DFT results

## Si(NH2)2(OH)-NHSiH3 (silicon nitride cluster model) + H3PO4 in water at the first intermediate of Si-N cleavage, 6 further explicit waters, etchant at 1 mol/L, associative path; at this point: adduct
B3LYP-D4/C-PCM results
Si-N distance (bond to the leaving group): 1.730 Å

## the fourth transition state in the aqueous cleavage of the Si-N bond of Si(NHSiH3)(NH2)2-NHSiH3 (a cluster model of silicon nitride) by water (helped by NH3), 3 further explicit waters, etchant at 1 mol/L, associative path; at this point: Si-N breaks
B3LYP-D4/C-PCM results
Si-N distance (bond to the leaving group): 2.367 Å
magnitude of the imaginary frequency: 119 cm-1

## fourth transition state in the aqueous cleavage of the Si-N bond of SiF3-N(SiH3)2 (a cluster model of silicon nitride) by F⁻, 4 further explicit waters, etchant at 1 mol/L, associative path; at this point: Si-N breaks
B3LYP-D4/C-PCM results
Si-N distance (bond to the leaving group): 2.726 Å
magnitude of the imaginary frequency: 68 cm-1